V_O defect in the interface region of a-La₂O₃ on a-SiO₂, layer: amorphous SiO₂, distance from interface 2: 3.3 Å, bonded atoms: 2 Si
functional: TASK
remark: one site in one model; a nearby site is lower; a lower state of another sort isn't counted; the same calculation in HSE06 missed its lab check
transition level above valence band of amorphous La2O3 (+2/0): 0.56 eV